Crystal	Symmetry	Theory	Remark	Energy of mixing from BeS and HgS in the F-43m structure [meV/atom]
HgBeS2	P-4m2, no. 115	RPA@r2SCAN	doubtful: the cell and its end members may not have kept one structure	87.45
Hg3BeS4	P-43m, no. 215	DFT (LDA)	doubtful: it includes the strain energy of another functional's geometry	41.34